Calculated properties

AlW$_6$Mo (P4/mmm) | EAM (force field) | elastic modulus C$_{44}$: 122.3 GPa | Poisson's ratio ν$_H$ in the Hill approximation: 0.294 | longitudinal wave velocity of the polycrystalline aggregate: 5.118 km/s | polycrystalline shear wave velocity: 2.763 km/s | Debye temperature Θ$_D$ from the average sound velocity: 362.7 K
SiPd2 (I4/mmm), +3.38% shear strain between [100] and [001] | PET-OMat-S (machine-learned potential) | energy relative to the unstrained structure: 2.778 meV atom⁻¹ | τ$_{shear}$: 1.820 GPa